DFT results

SrSnSe₂ (#227); r²SCAN+rVV10; volume 29 Å³/atom
LiBeB₅As (#12); r²SCAN+rVV10; formation energy -0.2 eV/atom
Hf₁₅NbGe₁₆ (#8); DFT-LDA; formation energy -0.7 eV/atom
ordered Hg₀.₅Cd₀.₅P₂ (#14); HSE; calculated least direct gap 1.05 eV; calculated band gap with spin-orbit coupling 0.96 eV
Lu₇Zr₈N₁₆ (#166); r²SCAN; density 9.18 g/cm³; energy above competing phases 46 meV/atom; cohesive energy 6.84 eV/atom; states at Fermi level 0.18 per eV per atom
ScTi₆C₃O₆ (#162); r²SCAN; volume 11 Å³/atom
TlVO3 (P21/m); HSE; calculated least direct gap 3.23 eV
α-MnAs (P63/mmc); r²SCAN; largest atomic moment 3.73 μB; magnetisation 1.23 T; size of the spin polarisation at Fermi level 7 %; lead of parallel spins over the best other order 74 meV per magnetic atom; vs measured: ordered moment = 3.4 μB (NiAs type, for Mn), saturation magnetisation = 1.09 T (extrapolated to 0 K)
Sr3SnO (P63/mmc); r²SCAN+rVV10; density 4.85 g/cm³; energy above competing phases 15 meV/atom; cohesive energy 4.14 eV/atom; vs measured: Sr3SnO (perovskite type, Pm-3m): density = 4.78 g/cm³
Ba₃Pd₂(0001) surface (#148); r²SCAN; surface energy 0.4 J/m2
Bi2PtO4 (Cmce); r²SCAN+D4; shear modulus 22 GPa; Young's modulus 56 GPa
Pb₂Bi₂O₄Se (#139); HSE; calculated least direct gap 2.23 eV